At the DFT (PBE) level, tantalum niobium nitride (Ta₂NbN₃) (P-6) shows a DOS near E_F (about ±0.2 eV) of 0.108 states/eV per atom, a Drude plasma energy ħω_p averaged over directions of 3.184 eV, an intraband plasma energy for polarisation parallel to the basal plane of 3.181 eV, a Drude ħω_p (c-axis component) of 3.189 eV, a direction-averaged ρλ of 33.76 10⁻¹⁶ Ω m² and an ab-plane ρ × λ of 32.43 10⁻¹⁶ Ω m².
According to DFT-LDA, SbGa₂As₃ (Imm2) (remark: doubtful: it relaxed to a cell whose proportions differ from the given one's by over 8%) has a DOS near E_F (about ±0.2 eV) of 0.189 states/eV per atom.